PBE gives Co2GaSn (space group P4/mmm) a formation energy per atom of 0.0 eV/atom.